Within PET-OMat-S (machine-learned potential), Mg6Sb2PAs (space group C2/m) is found to have an enthalpy of formation of -0.4 eV atom⁻¹. Li3ZnSn (space group R3m) was studied in PBEsol, where its enthalpy of formation equals -0.3 eV atom⁻¹. Within MACE-MPA-0 (machine-learned potential), Pt2GeSi (space group P21/m) is found to have an enthalpy of formation of -0.6 eV atom⁻¹. CdZnSnO4 (space group Pmma) was studied in MACE-MPA-0 (machine-learned potential), where its enthalpy of formation equals -1.6 eV atom⁻¹. Ag4Mg2Ge2Te7S (space group P1) was studied in PET-MAD-S 1.6+D3(BJ) (machine-learned potential), where its enthalpy of formation equals -0.3 eV atom⁻¹. HfZrNbN3 (space group Imm2) was studied in PBE, where its enthalpy of formation equals -1.5 eV atom⁻¹. TiGeO4 (space group Cmmm) was studied in r²SCAN, where its enthalpy of formation equals -2.6 eV atom⁻¹. Within PBE, ZrCuSiAs (space group P4/nmm) (remark: doubtful: it includes the strain energy of another functional's geometry) is found to have an enthalpy of formation of -0.6 eV atom⁻¹. Within revPBE, Li4NCl (space group R-3m) is found to have an enthalpy of formation of -0.9 eV atom⁻¹. Within PBEsol, AlNO4 (space group I-4) (remark: doubtful: it includes the strain energy of another functional's geometry) is found to have an enthalpy of formation of -1.1 eV atom⁻¹. A two-dimensional crystal of Bi2Sb2TeSe5 was studied in PBE, where its enthalpy of formation equals -0.3 eV atom⁻¹. Within PBEsol, Rb2Sn4Cl5Br5 (space group Cm) is found to have an enthalpy of formation of -1.4 eV atom⁻¹.